First-principles data

Formula  Space group  Case  Theory  Remark  Result
Sr2ScRuO6  R-3, No. 148  neutral Sr monovacancy (VSr), 30-atom cell  PBEsol+DMFT  not the ground state  maximum long-time d-shell magnetic moment in the paramagnetic phase 2.213 μB; largest instantaneous d-shell moment m_inst 2.567 μB
Ti2Ir2CoCuAl2  P-4m2  -  PBEsol+DMFT  -  maximum long-time d-shell magnetic moment in the paramagnetic phase 0.770 μB; largest instantaneous d-shell moment m_inst 1.560 μB
FeCo2B  Pnma, No. 62  -  PBEsol+DMFT  -  maximum long-time d-shell magnetic moment in the paramagnetic phase 1.546 μB; largest instantaneous d-shell moment m_inst 2.227 μB; quasiparticle mass renormalisation 2.462
half-Heusler ZrNiBi  -  Fe-for-Ni substitution (FeNi), 1 in 8  PBEsol+DMFT  -  maximum long-time d-shell magnetic moment in the paramagnetic phase 0.151 μB; largest instantaneous d-shell moment m_inst 1.722 μB
YTiGe  I4/mmm, No. 139  neutral Ti on the Y site (TiY), 30-atom cell  PBEsol+DMFT  -  maximum long-time d-shell magnetic moment in the paramagnetic phase 0.697 μB; largest instantaneous d-shell moment m_inst 1.746 μB
FeCoPt6  Fm-3m  -  PBEsol+DMFT  -  maximum long-time d-shell magnetic moment in the paramagnetic phase 2.973 μB; largest instantaneous d-shell moment m_inst 3.116 μB
AlB2-type hafnium diboride  -  Ni-for-Hf substitution (NiHf), 1 in 8  PBEsol+DMFT  -  maximum long-time d-shell magnetic moment in the paramagnetic phase 0.124 μB; largest instantaneous d-shell moment m_inst 1.070 μB
In5AlP2As4  P3m1  Ti substituting for In (site 2 of 5), 5% Ti  PBEsol+DMFT  -  maximum long-time d-shell magnetic moment in the paramagnetic phase 0.867 μB; largest instantaneous d-shell moment m_inst 1.649 μB